Calculated properties

r²SCAN+SOC predicts that orthorhombic Mo₅N₈W₃ [Pmm2] (ordered, space group Pmm2, 56% unlike pairs) has a DOS within ~0.4 eV of E_F of 0.356 states/eV per atom.
PBEsol predicts that hP12-B₂W ((10-10) in-plane biaxial strain of -2.4%, no out-of-plane cell relaxation) has a DOS within ~0.4 eV of E_F of 0.250 states/eV per atom.
PBE predicts that orthorhombic CaNi₂O₄ [Cmcm] has a DOS within ~0.4 eV of E_F of 0.458 states/eV per atom, a spin polarization ratio near the Fermi energy of 15.93 %, a largest local magnetic moment (spin contribution) of 0.714 μ_B and a ΔE relative to I41/a of 3.97 meV per atom.
PBE gives cubic Co₂O₄Si [Fd-3m] (-0.5% equibiaxial strain in (001)) a DOS within ~0.4 eV of E_F of 0.593 states/eV per atom, a spin polarization ratio near the Fermi energy of -97.78 %, a largest local magnetic moment (spin contribution) of 2.592 μ_B, a strain energy E_s of 0.557 meV per atom and an average in-plane normal stress (+ tensile, − compressive) of -1.622 GPa. Experiment gives unstrained Co2O4Si (olivine, Pnma) an ordered moment of 3.3 μB (for Co, neutron diffraction).
LDA predicts that Mo3VS8 [Imm2] has a DOS within ~0.4 eV of E_F of 0.244 states/eV per atom.
PBEsol gives hexagonal Al₃Ni₂Y [P6/mmm] (-1.5% equibiaxial strain in (11-20)) (remark: doubtful: the average over energy may be far from the value at the Fermi level itself, and can even change the other way) a DOS within ~0.4 eV of E_F of 0.480 states/eV per atom.
PBE predicts that L10 AuNi (↑↓↑↓ spin stacking of (110) planes) (remark: doubtful) has a DOS within ~0.4 eV of E_F of 1.133 states/eV per atom.
PBEsol gives FePO4 [Cmcm] (remark: not the ground state; doubtful) a DOS within ~0.4 eV of E_F of 0.269 states/eV per atom.